1. orthorhombic LuY2Ni (space group Pnma): r²SCAN compression modulus 54 GPa
2. RbNa2In(PO4)2 (space group P-3): HSE theoretical band gap E_g 5.75 eV
3. orthorhombic Y2BiO2 (space group Amm2): r²SCAN density 6.51 g/cm^3, E_compound − E_competing phases 52 meV/atom, cohesive energy per atom 6.13 eV/atom, electronic DOS g(E_F) 0.13 per eV per atom
4. orthorhombic ZrOsB (space group Pmma): r²SCAN density 12.08 g/cm^3, cohesive energy per atom 7.37 eV/atom, electronic DOS g(E_F) 0.213 per eV per atom
5. orthorhombic B15PN16 (space group Cmc2_1): HSE06+D3 total magnetic moment per atom 0.00 μB/atom
6. tetragonal Ni(NO3)2 (space group I4_1/a): r²SCAN+U+rVV10 theoretical band gap E_g 3.43 eV
7. La8Ti7WMoSb7O48 (space group P312): r²SCAN enthalpy of formation -2.81 eV/atom
8. Al5O6(AsO4) (space group P-1): G0W0 with spin-orbit coupling theoretical band gap E_g 6.80 eV
9. tetragonal SrBe2P2 (space group I4/mmm): HSE theoretical direct band gap 1.49 eV, density 3.33 g/cm^3, E_compound − E_competing phases -118 meV/atom
10. tetragonal BeCN2 (space group I-4m2): HSE cell volume per atom 9.5 Å3/atom
11. rhombohedral CaBe8N6 (space group R-3): r²SCAN total magnetic moment per atom 0.00 μB/atom
12. kutnahorite (CaMn(CO3)2): r²SCAN+U largest atom-resolved magnetic moment 4.30 μ_B, magnetic polarization J 0.00 T, energetic preference for ferromagnetism over the lowest-lying alternative ordering -2 meV per magnetic atom